TmIrPt2B (No. 99) by DFT-PBE → ρ_calc 16.20 g/cc, DOS at EF 0.46 per eV per atom
RbPb2F5 (I4/mcm) by r2SCAN+rVV10 → ρ_calc 6.77 g/cc, formation energy ΔEcp relative to the most competing phases 62 meV/atom, crystal binding energy relative to isolated atoms 4.05 eV atom⁻¹
sodium monosulfide (No. 156) by DFT-r2SCAN → ρ_calc 1.90 g/cc, formation energy ΔEcp relative to the most competing phases 35 meV/atom, crystal binding energy relative to isolated atoms 2.94 eV atom⁻¹; vs lab value: Na2S (Fm-3m): cohesive energy = 2.94 eV per atom (heats of formation); Na2S (cubic, Fm-3m): density = 1.856 g/cm³ (287 K)
Hf2ReTc3 (No. 166) by DFT-r2SCAN → ρ_calc 13.78 g/cc, formation energy ΔEcp relative to the most competing phases 36 meV/atom, crystal binding energy relative to isolated atoms 6.88 eV atom⁻¹, DOS at EF 1.05 per eV per atom
CuAl2-type dichromium boride by DFT-PBE → ρ_calc 6.77 g/cc, formation energy ΔEcp relative to the most competing phases 1 meV/atom, crystal binding energy relative to isolated atoms 5.21 eV atom⁻¹, DOS at EF 0.88 per eV per atom; vs lab value: density = 6.53 g/cm³ (CuAl2 type, theoretical (X-ray) density)
NaRa2OsO6 (R-3m) by DFT-r2SCAN → ρ_calc 8.36 g/cc, formation energy ΔEcp relative to the most competing phases 50 meV/atom, crystal binding energy relative to isolated atoms 5.03 eV atom⁻¹, DOS at EF 0.22 per eV per atom
RbYSe2 (No. 194) by r2SCAN+rVV10 → ρ_calc 4.57 g/cc, formation energy ΔEcp relative to the most competing phases -171 meV/atom, crystal binding energy relative to isolated atoms 4.68 eV atom⁻¹
LiCoF4 (P21) by DFT-r2SCAN → ρ_calc 3.72 g/cc, formation energy ΔEcp relative to the most competing phases 22 meV/atom, crystal binding energy relative to isolated atoms 4.14 eV atom⁻¹
TbCoSi2 (Cmcm) by DFT-PBE → ρ_calc 6.94 g/cc, formation energy ΔEcp relative to the most competing phases -5 meV/atom, DOS at EF 0.50 per eV per atom
K2PdTe2 (Cmc21) by DFT-r2SCAN → ρ_calc 4.33 g/cc, formation energy ΔEcp relative to the most competing phases 14 meV/atom, crystal binding energy relative to isolated atoms 3.00 eV atom⁻¹
KIn3S4 (No. 8) by r2SCAN+rVV10 → ρ_calc 3.82 g/cc, formation energy ΔEcp relative to the most competing phases 61 meV/atom, crystal binding energy relative to isolated atoms 3.52 eV atom⁻¹
MgAl2Se4 (No. 82) by r2SCAN+rVV10 → ρ_calc 3.72 g/cc, crystal binding energy relative to isolated atoms 4.02 eV atom⁻¹